DFT results

DFT (r2SCAN) predicts that GeNi₄Si₃ [Pm] has a colour CIELAB (L*) of 77, a colour CIELAB (a*) of -2, a colour CIELAB (b*) of 4 and a colour CIELAB (C*) of 5.